Calculated properties

At the r2SCAN level, CdAl<sub>4</sub>As<sub>4</sub>S (space group R3m, #160) (at 300 K) shows a median mean free path of heat-carrying phonons of 92 nm, a median speed of heat-carrying phonons of 2.5 km/s and a median phonon lifetime (heat-carrying modes) of 36 ps.
At the r2SCAN+U+rVV10 level, MoCl<sub>3</sub> (space group P-31c, #163) (at 600 K) shows a median mean free path of heat-carrying phonons of 9.8 nm, a median speed of heat-carrying phonons of 2.0 km/s and a median phonon lifetime (heat-carrying modes) of 4.2 ps.
At the r2SCAN level, K<sub>2</sub>LiAlH<sub>6</sub> (space group R-3m, #166) (at 300 K) shows a median mean free path of heat-carrying phonons of 54 nm, a median speed of heat-carrying phonons of 3.5 km/s and a median phonon lifetime (heat-carrying modes) of 14 ps.
At the r2SCAN level, half-Heusler LuNiSb (space group F-43m) (at 300 K) shows a median mean free path of heat-carrying phonons of 52 nm, a median speed of heat-carrying phonons of 2.4 km/s and a median phonon lifetime (heat-carrying modes) of 20 ps.
At the r2SCAN level, HgCd<sub>5</sub>O<sub>6</sub> (space group C2/m, #12) (at 300 K) shows a median mean free path of heat-carrying phonons of 26 nm, a median speed of heat-carrying phonons of 2.2 km/s and a median phonon lifetime (heat-carrying modes) of 9.7 ps.
According to r2SCAN+rVV10, Nb<sub>2</sub>Se<sub>9</sub> (space group P-1, #2) (at 300 K) has a median mean free path of heat-carrying phonons of 24 nm, a median speed of heat-carrying phonons of 1.6 km/s and a median phonon lifetime (heat-carrying modes) of 15 ps.
At the r2SCAN level, RbZn4As3 (space group P4/mmm) (at 300 K) shows a median mean free path of heat-carrying phonons of 9.7 nm, a median speed of heat-carrying phonons of 1.8 km/s and a median phonon lifetime (heat-carrying modes) of 6.1 ps.
At the r2SCAN level, Ni3P-type Ta<sub>3</sub>Ge (at 300 K) shows a median mean free path of heat-carrying phonons of 60 nm, a median speed of heat-carrying phonons of 2.2 km/s and a median phonon lifetime (heat-carrying modes) of 23 ps.
At the r2SCAN level, fergusonite TmNbO<sub>4</sub> (at 600 K) shows a median mean free path of heat-carrying phonons of 7.0 nm, a median speed of heat-carrying phonons of 2.8 km/s and a median phonon lifetime (heat-carrying modes) of 2.3 ps.
According to r2SCAN+rVV10, MgAl<sub>2</sub>TeSe<sub>3</sub> (space group P1, #1) (at 300 K) has a median mean free path of heat-carrying phonons of 90 nm, a median speed of heat-carrying phonons of 2.2 km/s and a median phonon lifetime (heat-carrying modes) of 37 ps.
According to r2SCAN, Ge(SeO3)2 (space group P21/c) (at 300 K) has a median mean free path of heat-carrying phonons of 62 nm, a median speed of heat-carrying phonons of 2.8 km/s and a median phonon lifetime (heat-carrying modes) of 20 ps.
At the r2SCAN+rVV10 level, α-La<sub>2</sub>S<sub>3</sub> (at 600 K) shows a median mean free path of heat-carrying phonons of 10 nm, a median speed of heat-carrying phonons of 2.4 km/s and a median phonon lifetime (heat-carrying modes) of 4.1 ps.